{"compound": "AgSnGaF6", "space_group": "P312", "method": "DFT-PBEsol", "wavenumber of the lowest-lying optical phonon at the Brillouin zone centre (negative if imaginary) [cm^-1]": -33.10, "average high-frequency dielectric constant": 3.158, "directionally averaged long-wavelength refractive index": 1.777, "double refraction (ne − no)": -0.018}
{"compound": "ScPdAg", "space_group": "Cmcm", "system": "+3% shear, axes [010] and [100]", "method": "PET-MAD-S 1.6 (machine-learned potential)", "wavenumber of the lowest-lying optical phonon at the Brillouin zone centre (negative if imaginary) [cm^-1]": 58.78}